Calculated properties

SiBi4Te7 (space group P-3m1, No. 164), Sn(Bi) defect (site 1 of 2), sublattice concentration 1/16 / TASK / calculated widest DOS gap near the Fermi level EF: 0.693 eV / calculated HOMO-LUMO gap: 0.000 eV
PdIrNb2, thin (110)-oriented layer, thickness ≈ 8 Å, Ta substituted for the outermost Nb / vdW-DF2 / work function Φ: 4.1 eV
Pb3O4 (space group P21/c, No. 14) / HSE06 (remark: doubtful: it includes the strain energy of another functional's geometry) / ΔEf: -1.0 eV atom⁻¹; vs measured: Pb3O4 (tetragonal, P42/mbc): formation enthalpy = -734.7 kJ/mol (298 K)
SnTiZrS6 (space group P3m1, No. 156), H(i)⁰ defect, pure-element reservoirs, 36-atom supercell / r²SCAN+rVV10 (remark: doubtful: it includes the strain energy of another functional's geometry) / ΔEf: 1.7 eV